Simulation summary

hexagonal Zr6OsSb2 (zirconium osmium antimonide) in #189 by Ziman's formula (on r2SCAN's electron-phonon coupling, with PBEsol's spin-orbit correction) => phonon-limited TCR at 300 K (r2SCAN, including any SOC correction) 0.345 % per K